DFT results

| formula | space group | case | method | remark | result | experiment |
|---|---|---|---|---|---|---|
| (11$\bar{2}$0)-oriented trigonal CTi$_{2}$ surface | R$\bar{3}$m, #166 | slab thickness = 7.7 Å | PBE | - | density of states within about 0.2 eV of the Fermi energy 1.049 states/eV per atom | - |
| trigonal ordered In$_{0.5}$Al$_{0.5}$N | P3m1, #156 | neutral nitrogen-site vacancy (V$_{\mathrm{N}}$) (site 5 of 6), calculated in a cell of 36 atoms | PBE | - | average outward displacement of the defect's nearest neighbors 0.035 Å; maximum atomic displacement in the host lattice 0.579 Å | - |
| η-AuSn$_{4}$ | Ccce, #68 | - | PET-OMAD-S (machine-learned potential) | - | formation enthalpy -0.11 eV atom⁻¹ | AuSn4 (phase not stated): formation enthalpy -9.25 kcal/mol (298.15 K) |
| monoclinic ordered Sc$_{0.5}$Al$_{0.5}$N | C2/m, #12 | neutral nitrogen-site vacancy (V$_{\mathrm{N}}$), +1% equibiaxial strain in (11$\bar{2}$0) ∥ cubic {110}, supercell size: 36 atoms, pure elemental reservoirs | PBE | - | E$_{form}$ 3.58 eV | - |
| tetragonal NTi | I4/mmm, #139 | neutral nitrogen self-interstitial (N$_{\mathrm{i}}$), biaxially strained by -4.5% in the (001) plane, supercell of 32 atoms, nitrogen-rich | MACE-MPA-0 (machine-learned potential) | - | E$_{form}$ 5.09 eV | - |
| In3Al2GaS6 | - | sheet | PBE | doubtful | CBM depth below vacuum 4.42 eV | - |
| hcp Ti | - | - | WC | - | density of states within about 0.2 eV of the Fermi energy 1.104 states/eV per atom; average v$_{F}$ 2.688 10⁵ m/s | - |
| half-Heusler MnPtSb | - | neutral platinum-site vacancy (V$_{\mathrm{Pt}}$), 24-atom cell, μ$_{i}$ = μ$_{i}$(pure element) | PBEsol | - | E$_{form}$ 1.88 eV | - |
| (100)-oriented tetragonal HgPb$_{4}$Pt surface | I422, #97 | slab thickness = 15.1 Å | r2SCAN | - | density of states within about 0.2 eV of the Fermi energy 0.508 states/eV per atom | - |
| (110)-oriented full-Heusler MnNi$_{2}$Sn surface | - | slab thickness = 4.2 Å | r2SCAN | - | density of states within about 0.2 eV of the Fermi energy 0.696 states/eV per atom; spin polarisation in the vicinity of the Fermi level 0.19 %; largest atomic spin magnetic moment 3.892 μ_B | - |
| HfTiSn2O8 | Imm2 | - | MACE-MPA-0+D3(BJ) (machine-learned potential) | - | compression modulus 196 GPa | - |
| zinc-blende GaSb | - | substitutional mercury on the gallium site (Hg$_{\mathrm{Ga}}$), on 1 of 16 sublattice sites | r2SCAN | - | calculated largest eigenvalue gap in the neighborhood of the Fermi level 0.252 eV; calculated occupied-unoccupied gap 0.000 eV | undoped GaSb (F-43m): band gap 0.67 eV (direct) |